{"formula": "F9GaSc2", "sg": "P-3m1, no. 164", "xc": "LDA", "remark": "doubtful: it includes the strain energy of another functional's geometry", "energy of mixing from ScF3 and GaF3 in the Pm-3m structure [meV/atom]": -12.49}
{"formula": "In4Ga4As3Sb5", "sg": "Pmm2", "case": "S substituting for As (site 3 of 3), 1 in 6", "xc": "HSE06", "remark": "doubtful", "substitution energy [eV]": 0.27}